* fluorinated monoclinic HfO2(-111) with a surface F density of 18.3 × 10¹⁴ cm⁻², C atom (bonded to H, O and 2 C) of intact adsorbed AlMe2(OiPr), adsorbed at an areal density of 0.76/nm²: r2SCAN ΔSCF on r2SCAN+rVV10 geometries (remark: its lab check passed, but had no case like this; the surface is metastable, as it has a lower form; a bond of the surface opens) C 1s BE (vs. E_vac of the adsorbate-free surface, one-point calibration to experiment) 293.83 eV